First-principles data

AsS2Sb3Se (Cm) was studied in HSE, where its theoretical E_g equals 0.00 eV.